r²SCAN with HSE06 band edges + a polaron self-interaction correction gives a cadmium substitutional on germanium (Cd_Ge) in rutile germanium(IV) oxide in P42/mnm, #136 (growth conditions chosen to minimise the dopant's formation energy, chemical potentials of -1.7 eV (Cd) and -3.25 eV (Ge) referenced to the elements) (remark: not checked against measurements) a ΔE_f(q = -1) with the Fermi energy at the VBM of 6.08 eV and an E_form (E_F at midgap) of 4.21 eV.
r²SCAN+rVV10 with HSE06 band edges predicts that interstitial Mo in stibnite Sb2S3 in Pnma (in the growth that favours it most, with chemical potentials relative to the elements of -1.92 eV for Mo) (remark: a lower state may be missing; not checked against measurements) has a ΔE_f(q = -2) with the Fermi energy at the VBM of 6.03 eV, a ΔE_f(q = -3) with the Fermi energy at the VBM of 7.52 eV, a ΔE_f(q = -4) with the Fermi energy at the VBM of 9.27 eV and an E_form (E_F at midgap) of 2.50 eV.